Computed values

When Sn replacing In near the interface of an amorphous HfO2 layer on amorphous In3GaZn2O8 (d = 6.3 Å from interface 2 into a-In3GaZn2O8, local coordination 5 × O) is calculated with HSE (remark: one site in one model; shallow levels aren't counted), the thermodynamically stable charge state for all Fermi levels in the gap of amorphous In3GaZn2O8 is 1 e.